First-principles data

formula; symmetry; system; theory; a-axis length [angstrom]; cell length b [angstrom]; c-axis length [angstrom]; mean dopant–neighbour distance over the 3 closest atoms [angstrom]; relative change in mean atomic volume [%]
Hf2Sn2Se3S5; P1; substitutional phosphorus on the sulfur site (P_S) (site 1 of 5), 1 in every 10 substituted; PBE+D3(BJ); 3.696; 6.391; 12.23; 2.561; -2.186